Simulation summary

According to r2SCAN meta-GGA, gallium orthotantalate (GaTaO4) [Pbcn, No. 60] has a stiffness matrix element C11 of 370 GPa, a stiffness matrix element C12 of 181 GPa, a stiffness matrix element C13 of 192 GPa, a stiffness matrix element C22 of 402 GPa, a stiffness matrix element C23 of 178 GPa and a stiffness matrix element C33 of 392 GPa. At the r2SCAN+rVV10 level, CaLa2N [P-3m1] shows a stiffness matrix element C11 of 81.6 GPa, a stiffness matrix element C12 of 27.0 GPa, a stiffness matrix element C13 of 14.5 GPa, a stiffness matrix element C33 of 73.9 GPa, a stiffness matrix element C44 of 7.8 GPa and a stiffness matrix element C14 of -6.1 GPa.